DFT results

trigonal Fe₂Co (P3̄m1) / r2SCAN meta-GGA / bulk modulus: 198 GPa
orthorhombic BaCuScSe₃ (Cmcm) / r2SCAN meta-GGA / mean Bader charge on barium atoms: 1.45 e / mean Bader charge on copper atoms: 0.33 e / mean Bader charge on scandium atoms: 1.81 e / mean Bader charge on selenium atoms: -1.19 e
orthorhombic BaHfTe₃ (Pnma) / r2SCAN+rVV10 / EFG tensor eigenvalue Vzz for Ba: -2.54 ×10²¹ V/m² / Ba-site field-gradient asymmetry parameter: 0.62 / unsigned quadrupole coupling constant (QCC) of Ba: 14.5 MHz / frequency of the uppermost Ba NQR line: 7.69 MHz / EFG tensor eigenvalue Vzz for Hf: -8.21 ×10²¹ V/m² / Hf-site field-gradient asymmetry parameter: 0.06
orthorhombic LaYNi₂Si₄ (Amm2) / r2SCAN meta-GGA / mean Bader charge on lanthanum atoms: 1.45 e / mean Bader charge on yttrium atoms: 1.71 e / mean Bader charge on nickel atoms: -0.86 e / mean Bader charge on silicon atoms: -0.36 e
tetragonal La₄Ag₃O₄S₄ (I4̄2m) / r2SCAN meta-GGA / average volume of silver atoms by Bader partitioning: 19.2 Å^3 / average volume of lanthanum atoms by Bader partitioning: 19.5 Å^3 / average volume of oxygen atoms by Bader partitioning: 12.9 Å^3 / average volume of sulfur atoms by Bader partitioning: 26.4 Å^3
orthorhombic Ac(OH)₂Cl (Pnma) / HSE06 hybrid DFT / calculated energy band gap: 6.43 eV
rhombohedral SrCaPI (R3m) / r2SCAN+rVV10 / hole effective mass in the ab plane: 2.2 m₀ / m*h,∥c: 3.2 m₀
orthorhombic Fe₈RhS₈ (Fmmm) / r2SCAN meta-GGA / Pugh's ratio B/G: 2.21 / longitudinal wave speed cL: 5.18 km/s / transverse sound velocity: 2.75 km/s / Debye-averaged speed of sound: 3.07 km/s / θD: 359 K / minimum lattice contribution to the thermal conductivity: 0.92 W/(m K)